DFT results

Formula & Space group & Case & Functional & Remark & Surface energy [J/m²] \\
\hline
(010) Sn3Pd2RhY2La surface & Amm2, No. 38 & slab thickness = 12.9 Å & GAM & doubtful: it includes the strain energy of another functional's geometry & 1.09 \\